DFT results

Task: estimate the VASP (PBEsol with hybrid band edges) result for the 4H polytype of SiC containing 10^19.05 Al dopant atoms/cm³ after growth at 1900 °C with anion share 0.8.
Answer: log10 of the holes per cm³ 16.67, acceptor level 0.354 eV, log10 of the compensating charge per cm³ 15.63, log10 of the solubility per cm³ 19.93 and supersaturation -0.654 eV